Computed values

DFT-PBEsol predicts that C15 YIr2 (space group Fd-3m) (-1.5% biaxial strain in the (001) plane) has a lowest ω$_{opt}$(Γ) (< 0 if imaginary) of 53.82 cm-1.

r2SCAN+D3(BJ)-ATM gives NbO$_4$Sc (space group P$\bar{4}$m2) (remark: doubtful) a conduction-band effective mass of 0.68 m_0.

DFT-PBE gives Cd2BiAsS6 (space group P-31m) (P-31m order with 33% unlike pairs) a V/N of 25.5 Å3/atom.

DFT (LDA) predicts that As$_2$GaIn$_2$P (space group Cm) has a lowest ω$_{opt}$(Γ) (< 0 if imaginary) of 57.47 cm-1.